CoInRhSc (F-43m) by SevenNet-0 (machine-learned potential) => lowest optical phonon at the zone centre (negative if imaginary) 108.2 cm⁻¹
LaZn2As2 (P-3m1) by SevenNet-0 (machine-learned potential) => lowest optical phonon at the zone centre (negative if imaginary) 65.54 cm⁻¹
Fe4Ge6Hf (I-42m) by PET-OMat-S (machine-learned potential) => lowest optical phonon at the zone centre (negative if imaginary) 61.36 cm⁻¹
Al4InP3Sb2 (R3m) by PET-OMAD-S (machine-learned potential) => lowest optical phonon at the zone centre (negative if imaginary) 34.74 cm⁻¹
Au7Ge2In (I4/mmm) by DFT (r2SCAN) => lowest optical phonon at the zone centre (negative if imaginary) 20.88 cm⁻¹
AlCu2Pt (I-4m2) by EAM (force field) => lowest optical phonon at the zone centre (negative if imaginary) 128.5 cm⁻¹
CoCr5 (Cmmm) by MACE-MPA-0 (machine-learned potential) => lowest optical phonon at the zone centre (negative if imaginary) 126.6 cm⁻¹
HgS3Zn2 (R3m) by DFT (PBEsol) => lowest optical phonon at the zone centre (negative if imaginary) 32.90 cm⁻¹
Ag8ScZn2 (C2/m) by DFT (PBEsol) => lowest optical phonon at the zone centre (negative if imaginary) 72.50 cm⁻¹
Cu2GaPdSc4 (R-3m) by DFT (PBEsol) => lowest optical phonon at the zone centre (negative if imaginary) 69.91 cm⁻¹
Mn2Zr2CGe2 (I4/mmm) by DFT (PBEsol) => lowest optical phonon at the zone centre (negative if imaginary) 113.8 cm⁻¹
SrAgBiSe3 (P21/m) by PET-MAD-S 1.6 (machine-learned potential) => lowest optical phonon at the zone centre (negative if imaginary) 33.98 cm⁻¹
Au5Cu3 (P4/mmm) by EAM (force field) => lowest optical phonon at the zone centre (negative if imaginary) 39.94 cm⁻¹
O3Sr (Aea2) by DFT (PBEsol) => lowest optical phonon at the zone centre (negative if imaginary) 58.22 cm⁻¹
InGa2AlSe6 (C2/c) by DFT (PBEsol) => lowest optical phonon at the zone centre (negative if imaginary) -36.50 cm⁻¹
NbRu3Ge2 (P4/mmm) by DFT (PBEsol) => lowest optical phonon at the zone centre (negative if imaginary) 87.38 cm⁻¹
Ti3NbC2N2 (R3m) by DFT (PBEsol) => lowest optical phonon at the zone centre (negative if imaginary) 145.8 cm⁻¹
Ag6Au5Ga (Immm) by DFT (PBEsol) => lowest optical phonon at the zone centre (negative if imaginary) 48.92 cm⁻¹
Sr2MgZnBi4 (I-4m2) by SevenNet-0 (machine-learned potential) => lowest optical phonon at the zone centre (negative if imaginary) 20.00 cm⁻¹
HgSe2TeZn2 (P3m1) by MACE-MPA-0 (machine-learned potential) => lowest optical phonon at the zone centre (negative if imaginary) 24.31 cm⁻¹
Si4VW (P4/mmm) by PET-MAD-S 1.6 (machine-learned potential) => lowest optical phonon at the zone centre (negative if imaginary) 196.1 cm⁻¹
Zr3TiRh4 (P4/mmm) by PET-OMAD-S (machine-learned potential) => lowest optical phonon at the zone centre (negative if imaginary) 44.60 cm⁻¹
S4Se2TiZr2 (Cm) by PET-OMat-S+D3(BJ) (machine-learned potential) => lowest optical phonon at the zone centre (negative if imaginary) 38.87 cm⁻¹
BaCaP2Zn (Cmc2_1) by PET-OMat-S (machine-learned potential) => lowest optical phonon at the zone centre (negative if imaginary) 67.18 cm⁻¹
AlBiNi2Ti2 (I-42d) by MACE-MPA-0 (machine-learned potential) => lowest optical phonon at the zone centre (negative if imaginary) 79.59 cm⁻¹
PtAgCu2 (P4/mmm) by PET-OMat-S (machine-learned potential) => lowest optical phonon at the zone centre (negative if imaginary) 89.58 cm⁻¹
BrMgSbSe2 (C2/m) by SevenNet-0 (machine-learned potential) => lowest optical phonon at the zone centre (negative if imaginary) 27.33 cm⁻¹
AlGaInP3 (Cc) by PET-OMat-S+D3(BJ) (machine-learned potential) => lowest optical phonon at the zone centre (negative if imaginary) 58.70 cm⁻¹
AuSe5Y6 (C2/m) by PET-MAD-S 1.6 (machine-learned potential) => lowest optical phonon at the zone centre (negative if imaginary) 63.86 cm⁻¹
In5Ir2 (C2/c) by DFT (PBEsol) => lowest optical phonon at the zone centre (negative if imaginary) 50.46 cm⁻¹
AgMgP (F-43m) by DFT (PBEsol) => lowest optical phonon at the zone centre (negative if imaginary) 131.5 cm⁻¹
Au2MgSc (P6_3/mmc) by PET-OMAD-S (machine-learned potential) => lowest optical phonon at the zone centre (negative if imaginary) 50.52 cm⁻¹